Computed values

HSE06 gives the (101) surface of Ti3Ir2Pd (P4/mmm) (11.1 Å film) a DOS near E_F (about ±0.2 eV) of 0.526 states/eV per atom.
LDA gives a Sc5Au4In(1 0 1) slab (P4/mmm) (13.2 Å film) a DOS near E_F (about ±0.2 eV) of 0.924 states/eV per atom.
PBEsol gives a BaCa2Au2(1 0 0) slab (I4/mmm) (7.2 Å film) a DOS near E_F (about ±0.2 eV) of 0.692 states/eV per atom.
r2SCAN predicts that a Ti2GaN(10-10) slab (P6_3/mmc) (10.3 Å film) has a DOS near E_F (about ±0.2 eV) of 0.703 states/eV per atom.
HSE06 gives the (010) surface of Hf2ZrIn3 (Cmmm) (19.7 Å film) (remark: doubtful) a DOS near E_F (about ±0.2 eV) of 0.500 states/eV per atom.
r2SCAN predicts that MoCo2Ni (I-4m2) has a DOS near E_F (about ±0.2 eV) of 0.663 states/eV per atom, an average Fermi velocity of 2.975 10⁵ m/s, a spin polarisation near the Fermi level of 21.07 % and a maximum spin magnetic moment on a single atom of 1.552 Bohr magnetons.
LDA gives an Y3NiCu2Al3(10-10) slab (P-62m) (12.0 Å film) a DOS near E_F (about ±0.2 eV) of 0.875 states/eV per atom.
MS1 predicts that a slab cut parallel to the (11-20) plane of Ti2InN (about 9 Å thick (on the ordered crystal's own axes), with Tl for the outermost In) has a DOS near E_F (about ±0.2 eV) of 0.506 states/eV per atom.